RuNiSi (space group P3m1), Co substituting for Ni (next to 3 Ni, 6 Ru and 5 Si), 1 in 12 by PBEsol → electronic DOS in a window of about ±0.4 eV centered on the Fermi energy 0.613 states/eV per atom
PbCdBr2I2 (space group C2/m), neutral Br-on-I antisite, 36-atom cell by r2SCAN → computed largest Eg near the Fermi energy 2.928 eV, computed electronic gap between occupied and empty levels 2.928 eV
ZnNiRhHf (space group I-4m2), (100) face, 8.1 Å film by MACE-MPA-0 (machine-learned potential) → γ_surf 1.60 J/m2
Zr6AlAs2, (10-10) film, about 13 Å thick (on the ordered crystal's own axes), with Sc for the outermost Zr by HISS → electronic DOS in a window of about ±0.2 eV centered on the Fermi energy 0.488 states/eV per atom
Rh3Cr (space group I4/mmm), (100) face, 3.7 Å film by MACE-MPA-0 (machine-learned potential) → γ_surf 2.18 J/m2
Rh2La3 (space group R-3), neutral Rh vacancy, 30-atom cell, Rh-rich by PET-OMat-S (machine-learned potential) → defect formation energy 1.85 eV
NiAgCu2 (space group R-3m) by r2SCAN → V/N 12.7 Å^3/atom
Ga4V2Ca (space group I4/mmm), neutral vanadium on the Ca site, 28-atom cell by PBEsol+DMFT → maximum PM-phase persistent d-shell moment 1.856 μB, largest instantaneous d-shell magnetic moment 2.649 μB
Rh2Ta (space group Cmmm) by LDA → electronic DOS in a window of about ±0.2 eV centered on the Fermi energy 0.508 states/eV per atom
Cd2MgS3 (space group Cmc2_1) by HSEsol+SOC → computed lowest direct bandgap 2.761 eV
Mg2PbGe3Sn2Se8 (space group C2/m) by r2SCAN (remark: doubtful: the cell and its end members may not have kept one structure) → excess enthalpy over a mechanical mixture of Cmmm MgPb2SnSe4 and Cmmm MgGe2SnSe4 2.308 meV atom⁻¹
Zr5Mg4 (space group I4/mmm), (100) face, 14.1 Å film by vdW-DF3-opt1 → electronic DOS in a window of about ±0.2 eV centered on the Fermi energy 1.234 states/eV per atom